DFT results

At the DFT-r2SCAN level, the (100) surface of CaAu2Al (Pnma) (11.2 Å film) shows a mean NN distance of 2.698 Å, a film thickness t from the outermost nuclear positions of 9.771 Å and a separation of the closest pair of atoms of 2.522 Å.